compound; symmetry; theory; result
LaAu6Al; P4/mmm, No. 123; r2SCAN; "partial DOS of La 5d states at EF per eV and La atom 0.56; partial DOS of La 4f states at EF per eV and La atom 0.087; partial DOS of Au 5d states at EF per eV and Au atom 0.077; partial DOS of Al 3p states at EF per eV and Al atom 0.42"
Sr8IrAu2; C2/m, No. 12; r2SCAN+rVV10; "partial DOS of Sr 4d states at EF per eV and Sr atom 0.62; partial DOS of Ir 5d states at EF per eV and Ir atom 0.13; partial DOS of Au 5d states at EF per eV and Au atom 0.027"